formula & symmetry & case & theory & remark & result \\
\hline
bixbyite yttrium oxide & - & N substitutional on O (NO), charge +3, spin 1, about C1 symmetry, nucleus: O with 1 N at 1.26 Å and 3 Y at 2.38 to 2.65 Å, 1.26 Å from the atom with the most spin & HSE06 hybrid DFT & this charge is never the stable one & p-orbital spin population in the atom's PAW sphere 0.415 electrons \\
monoclinic ordered Hf$_{0.5}$Zr$_{0.5}$O$_{2}$ & Pc, no. 7 & N–F defect pair (NO–FO), polar orthorhombic phase, Hf and Zr in alternate (001) planes, charge +2, on the O site with 2 Hf at 2.04 to 2.13 Å and 1 Zr at 2.17 Å and the O site with 2 Zr at 2.04 to 2.16 Å and 1 Hf at 2.13 Å, atom: F with 2 Hf at 2.15 to 2.23 Å, 1 Zr at 2.38 Å and 4 O at 2.51 to 2.71 Å, part of the defect & HSE06 ΔSCF on r2SCAN geometries & such values missed their lab check, which had only other elements & ΔE$_{B}$(F 1s) relative to F_O (q = +1) -0.02 eV \\
the bcc Mo(110) / 12.5 S atoms per nm² / bcc Mo(110) junction & - & listed from the bottom up, close-packed rows parallel & r2SCAN meta-GGA & an idealized interface & Bader charge per area on the S (positive = electron loss) -11.3 e/nm² \\
BN & F-43m & As on B's site, charge +1, 1 unpaired electron, no free-carrier scattering, 1e20 defects/cm³ & r2SCAN + T-matrix and Boltzmann transport & this method missed its lab check on dopants that give free carriers; the defect's scattering is probably a little low; leaves out scattering by the defect's spin or reorientation & lattice thermal conductivity κ$_{L}$ at 300 K including only the force-constant perturbation of the defect 457 W/m·K \\
amorphous HfO2 with 6.7 OH per nm² & - & reaction O-H* + Ru(tmm)(CO)3 → O-Ru(CO)3(tmm·H)* (Ru(tmm)(CO)3 = tricarbonyl(trimethylenemethane)ruthenium) at a full inhibitor layer of acetic acid (bound by AcOH + OH* → C2H3O2* + H2O; 6.7 per nm²), less one molecule per cell,, 1.19 nm² cell, gas at 10 Pa & transition-state theory on ωB97M-V//r2SCAN+rVV10 & not checked against measurements; a surface atom is drawn up, over an unknown barrier; an unconfirmed saddle; one patch of a glass that a learned potential made; with estimated vibrations & base-10 logarithm of the unimolecular rate constant from the adsorbed state in s⁻¹ at 250 °C -3.4 \\
orthorhombic ScCoB$_{4}$ (scandium cobalt boride) & Pbam, no. 55 & r2SCAN structure, axes c < a < b & HSE06 hybrid DFT & - & Fermi velocity averaged over the Fermi surface 4.05 ×10⁵ m/s \\
Pca21-phase Hf$_{0.5}$Zr$_{0.5}$O$_{2}$ doped with 6.25% Y and 6.25% Sc (cation-site basis) and containing 3.12% compensating O vacancies (O-site basis) & - & stress-free, one quasi-random Hf14Zr14Y2Sc2O62 cell, single domain, axis 1 the long one and 3 along the polarization as counted from fluorite & r2SCAN+rVV10 & not checked against measurements; the polar phase is strongly distorted & second-order elastic constant C11 286 GPa; second-order elastic constant C22 422 GPa; second-order elastic constant C33 420 GPa; second-order elastic constant C23 139 GPa; second-order elastic constant C13 95 GPa; second-order elastic constant C12 127 GPa \\
Co(CH$_{2}$CHCH$_{2}$) adsorbed on the Co(0001) surface & - & - & r2SCAN+rVV10//rev-vdW-DF2 & the same calculation in rev-vdW-DF2 missed its lab check & E$_{f}$ [reference phases: Co(s), CH$_{4}$(g), H$_{2}$(g)] 3.27 eV \\
OH-terminated amorphous SiO$_{2}$ (4.1 OH nm⁻²) & - & bis(ethylcyclopentadienyl)ruthenium adsorbed on a full inhibitor layer of trimethoxy(phenyl)silane (bound by SiPh(OMe)3 + H* → SiC8H11O2* + CH4O; 2.1 per nm²), less one molecule per cell,, 1.45 nm² cell & r2SCAN+rVV10 & one patch of a glass that a learned potential made; the reference layer relaxed to a lower form; the slab has a lower form & shortest intermolecular H···H contact (molecule to inhibitor) 2.23 Å; height of the precursor Ru atom above the topmost heavy atom of the undisturbed layer -1.6 Å; net charge of the adsorbed molecule by Bader charge analysis 0.01 e \\
H-terminated Si$_{0.5}$Ge$_{0.5}$(100)-(2×1) (one H per dimer atom) & - & reaction Ge-H* + AsH3 → Ge-AsH2* + H2, 1.22 nm² cell & HSE06-D3(BJ)//r2SCAN+rVV10 & r2SCAN+rVV10 missed its lab check on barriers; one random arrangement of the alloy & ΔE‡ (from the adsorbed state) 2.00 eV; transition-state energy relative to the separated reactants 1.64 eV \\
Co at the Σ13 symmetric tilt grain boundary of hcp Ru with boundary plane (31$\bar{4}$0) and tilt axis [0001] & - & one solute atom per 0.83 nm² & r2SCAN meta-GGA & this method missed its lab check & ΔE$_{seg}$ for the most stable segregation site, bulk Ru substitutional reference (negative = attractive) -0.63 eV \\
the reaction TaCl2* + H* → TaCl* + HCl* on Si-terminated TaSi2(10-12) & - & - & r2SCAN+rVV10//rev-vdW-DF2 & this method puts whole depositions too far uphill & reaction energy E$_{rxn}$, non-interacting separate adsorbates 1.46 eV \\
ClF3 adsorbed on bare C54-TiSi2(001) & - & coverage 0.64 per nm², reacted: split into Cl (on Ti) and 3 × F (on Ti), 3 Cl-F bonds opened & r2SCAN+rVV10 & the thin slab distorts; the surface is metastable, as it has a lower form & non-local van der Waals contribution to the adsorption energy -0.21 eV \\
Σ55 (756)[11-2] symmetric tilt grain boundary in fcc Ir & - & - & r2SCAN meta-GGA & this method missed its lab check & GB energy 1.562 J m-2; grain boundary expansion (excess volume per unit area) 0.26 Å \\
polar orthorhombic (Pca21) HfO$_{2}$ with Ce on 6.25% of the cation sites & - & clamped to the polar phase's (111) plane at -1% biaxial strain, in its own lowest orientation, one quasi-random Hf30Ce2O64 cell & r2SCAN+rVV10 & not checked against measurements & ΔE relative to the polar Pca2_1 film 0.0 meV per formula unit \\
transition state for gas-phase ligand exchange between Si(CH$_{3}$)$_{4}$ and BH$_{3}$ to give SiH(CH$_{3}$)$_{3}$ and BH$_{2}$CH$_{3}$ & - & singlet path & ωB97X-D3(BJ) & - & abs(ν$_{imag}$) 199 cm⁻¹; internuclear distance R(Si–B) of the additional bond between the two reactant fragments 2.36 Å; Si-B MBO (additional reactant–reactant bond) 0.27; overall charge on the first reactant's atoms by Hirshfeld (stockholder) partitioning 0.25 e \\